amorphous 2:3:1 indium-gallium-zinc oxide, O atom (of a hydroxyl; neighbours Ga at 1.88 Å (which has 4 O), Ga at 1.95 Å (5 O); H at 1.011 Å; 1.01 Å from the defect) at interstitial H (charge +1; as a hydroxyl; nearest metals Ga at 2.3 Å, Ga at 2.5 Å, Ga at 2.5 Å, Ga at 2.9 Å and Zn at 3.0 Å) by r2SCAN with a full core hole (remark: such values missed their lab check; a learned potential made the glass; includes a lasting rearrangement of the glass) -> shift of the onset of the O K-edge absorption (relative to the same atom without the defect) 2.06 eV, shift of the centroid of the O K-edge absorption (relative to the same atom without the defect) 1.49 eV
non-crystalline Ga2O3, O atom (neighbours Ga at 1.79 Å (which has 4 O), Ga at 1.88 Å (5 O), Ga at 1.99 Å (5 O); 1.44 Å from the defect) at an O vacancy (charge +2; the missing O was bonded to 3 Ga; nearest metals Ga at 1.6 Å, Ga at 2.1 Å, Ga at 2.2 Å, Ga at 3.1 Å and Ga at 3.3 Å) by r2SCAN with a full core hole (remark: such values missed their lab check; a learned potential made the glass; includes a lasting rearrangement of the glass) -> shift of the onset of the O K-edge absorption (relative to the same atom without the defect) 0.72 eV, shift of the centroid of the O K-edge absorption (relative to the same atom without the defect) -0.32 eV
amorphous 2:1:3 indium-gallium-zinc oxide, O atom (neighbours Zn at 1.94 Å (which has 4 O), In at 2.04 Å (5 O), In at 2.05 Å (5 O); 3.08 Å from the defect) at an O vacancy (charge 0; the missing O was bonded to 2 In and 1 Zn; nearest metals Zn at 1.7 Å, In at 1.9 Å, In at 2.1 Å, In at 3.3 Å and Zn at 3.5 Å) by LAK with a full core hole on r2SCAN geometries (remark: such values missed their lab check; a learned potential made the glass; it may ionize in a larger cell) -> shift of the onset of the O K-edge absorption (relative to the same atom without the defect) -0.06 eV, shift of the centroid of the O K-edge absorption (relative to the same atom without the defect) 0.05 eV
amorphous InGaO_x (In/Ga = 1/1), O atom (of a hydroxyl; neighbours Ga at 1.90 Å (which has 5 O), In at 2.08 Å (5 O); H at 0.966 Å; 0.97 Å from the defect) at interstitial H (charge +1; as a hydroxyl; nearest metals In at 2.5 Å, Ga at 2.5 Å, Ga at 2.7 Å, Ga at 3.1 Å and Ga at 3.1 Å) by r2SCAN with a full core hole (remark: such values missed their lab check; a learned potential made the glass; includes a lasting rearrangement of the glass) -> shift of the onset of the O K-edge absorption (relative to the same atom without the defect) 1.78 eV, shift of the centroid of the O K-edge absorption (relative to the same atom without the defect) 0.93 eV
low-density a-InGaZnO4 (ρ = 5.53 g/cm³), O atom (of a hydroxyl; neighbours In at 2.18 Å (which has 5 O), In at 2.30 Å (5 O), In at 2.35 Å (6 O); H at 0.977 Å; 0.98 Å from the defect) at interstitial H (charge +1; as a hydroxyl; nearest metals In at 2.6 Å, In at 2.6 Å, In at 2.7 Å, Ga at 2.8 Å and Ga at 2.8 Å) by LAK with a full core hole on r2SCAN geometries (remark: such values missed their lab check; a learned potential made the glass; includes a lasting rearrangement of the glass) -> shift of the onset of the O K-edge absorption (relative to the same atom without the defect) 2.10 eV, shift of the centroid of the O K-edge absorption (relative to the same atom without the defect) 0.94 eV
amorphous 1:1:2 indium-gallium-zinc oxide, O atom (neighbours Ga at 1.93 Å (which has 3 O), Zn at 1.96 Å (4 O), In at 2.13 Å (5 O), Zn at 2.25 Å (5 O); 3.06 Å from the defect) at an O vacancy (charge 0; the missing O was bonded to 2 Ga and 1 Zn; nearest metals Ga at 1.5 Å, Ga at 1.7 Å, Zn at 2.0 Å, Zn at 3.5 Å and Ga at 3.6 Å) by r2SCAN with a full core hole (remark: such values missed their lab check; a learned potential made the glass) -> shift of the onset of the O K-edge absorption (relative to the same atom without the defect) -0.59 eV, shift of the centroid of the O K-edge absorption (relative to the same atom without the defect) 0.09 eV
amorphous InZnO_x (In/Zn = 1/2), O atom (neighbours Zn at 1.93 Å (which has 4 O), Zn at 2.01 Å (5 O), Zn at 2.10 Å (4 O), In at 2.14 Å (5 O); 2.03 Å from the defect) at an O vacancy (charge +2; the missing O was bonded to 2 In and 2 Zn; nearest metals In at 2.4 Å, In at 2.4 Å, Zn at 2.5 Å, Zn at 2.5 Å and Zn at 2.8 Å) by r2SCAN with half a core hole (remark: such values missed their lab check; a learned potential made the glass; includes a lasting rearrangement of the glass) -> shift of the onset of the O K-edge absorption (relative to the same atom without the defect) 0.14 eV, shift of the centroid of the O K-edge absorption (relative to the same atom without the defect) -0.42 eV
amorphous InZnO_x (In/Zn = 1/5), O atom (neighbours Zn at 1.86 Å (which has 3 O), Zn at 1.95 Å (4 O), Zn at 2.14 Å (4 O), In at 2.17 Å (5 O); 2.46 Å from the defect) at an O vacancy (charge +2; the missing O was bonded to 1 In and 3 Zn; nearest metals Zn at 2.0 Å, Zn at 2.2 Å, Zn at 2.5 Å, In at 2.6 Å and In at 3.3 Å) by r2SCAN with half a core hole (remark: such values missed their lab check; a learned potential made the glass) -> shift of the onset of the O K-edge absorption (relative to the same atom without the defect) -0.62 eV, shift of the centroid of the O K-edge absorption (relative to the same atom without the defect) -0.32 eV